Computed values

the RPA on a reaction (on r2SCAN's orbitals, with some energies from r2SCAN) run on NbTa2O8 (P-1) (remark: from its rivals) finished: mean voltage with Li down to 0.05 V by the RPA = 1.16 V
the RPA on a reaction (on r2SCAN's orbitals, with some energies from r2SCAN+rVV10) run on Ta2O5 (I41/amd), reaction: anode_Li (remark: from its rivals) finished: mean voltage with Li down to 0.05 V by the RPA = 0.97 V